Q: What does hybrid DFT (HSE06) give for orthorhombic Sc2Se3 (space group Immm) (on the lattice of Ag2Se3)?
A: The calculated band gap is 0.00 eV.
Experiment gives unstrained Sc2Se3 (Fddd) a band gap of 2.13 eV.

Task: estimate the hybrid DFT (HSE06) result for monoclinic HfZr5C6 (space group C2/m).
Answer: calculated band gap 0.00 eV

Q: What does evGW@r2SCAN give for monoclinic C2H6Zn (space group P21/c) (at 2 GPa)?
A: The calculated band gap is 7.01 eV.

Q: What does DFT-PBEsol give for triclinic Zn2SnPbAs2Sb2 (space group P1)?
A: The calculated band gap is 0.00 eV.

Task: estimate the SCAN result for orthorhombic Fe3Pt (space group Cmmm) (on the lattice of Fe3Ni).
Answer: calculated band gap 0.00 eV

Q: What does hybrid DFT (HSE06) give for a sheet of CrTe2?
A: The calculated band gap is 0.00 eV.

Task: estimate the r2SCAN+rVV10 result for trigonal SbGa5N5As (space group P3m1).
Answer: calculated band gap 0.00 eV

Q: What does r2SCAN+rVV10 give for hexagonal Ta4CdC2As (space group P-6m2)?
A: The calculated band gap is 0.00 eV.

Q: What does MS2 give for hexagonal RbTlSc2S4 (space group P-6m2)?
A: The calculated band gap is 1.65 eV.

Q: What does GAM give for tetragonal YGe2 (space group I41/amd) (on the lattice of YSi2)?
A: The calculated band gap is 0.00 eV.
In experiments on unstrained YGe2 (Cc (tetragonal), I41/amd), the band gap is 0 eV (a metal, no gap).

Q: What does GW (G0W0 from r2SCAN) give for In3GaSe4 (space group R3m) (+2% biaxial strain in the (0001) plane, other dimensions held)?
A: The calculated band gap is 1.02 eV.

Q: What does r2SCAN0 give for trigonal Zn3Hg3Se5Te (space group P3m1)?
A: The calculated band gap is 0.63 eV.

Q: What does SG4 give for monoclinic ordered TaSe0.25S2.75 (space group Pm) (+2% biaxial strain in the (010) plane, other dimensions held)?
A: The calculated band gap is 0.00 eV.

Task: estimate the rVV10 result for monoclinic C6Br4O6Ru2 (space group C2/m) (at 4 GPa).
Answer: calculated band gap 2.01 eV

Task: estimate the GFN1-xTB (tight binding) result for orthorhombic ReMo3S8 (space group Imm2).
Answer: calculated band gap 0.00 eV

Q: What does rVV10 give for tetragonal Al3Cu4 (space group I4/mmm)?
A: The calculated band gap is 0.00 eV.
As measured, Al3Cu4 (monoclinic) has a band gap of 0 eV (metallic, no gap).

Task: estimate the HSE06@PBE result for trigonal W2Mo2Se3Te5 (space group P3m1) (-3% biaxial strain in the (0001) plane).
Answer: calculated band gap 1.04 eV

Task: estimate the DFT-PBEsol result for monoclinic Fe2Ir4Pt3 (space group C2/m) (on the lattice of Fe2Ir4Ni3).
Answer: calculated band gap 0.00 eV

Q: What does HSEsol give for Be2BO3H (space group R-3c) (-1.5% biaxial strain in the (0001) plane)?
A: The calculated band gap is 7.63 eV.

Q: What does hybrid DFT (HSE06) give for Ir5CuAl4 (space group P4/mmm) (-1% biaxial strain in the (001) plane)?
A: The calculated band gap is 0.00 eV.

Task: estimate the DFT (r2SCAN) result for orthorhombic Y2AlSi (space group Amm2).
Answer: calculated band gap 0.00 eV

Q: What does DFT (LDA) give for orthorhombic ScHfPd4Si2 (space group Amm2)?
A: The calculated band gap is 0.00 eV.

Q: What does DFT (r2SCAN) give for cubic W2MoNi (space group Fm-3m)?
A: The calculated band gap is 0.00 eV.

Task: estimate the rSCAN result for rhombohedral Bi2RuAlO6 (space group R-3m).
Answer: calculated band gap 0.00 eV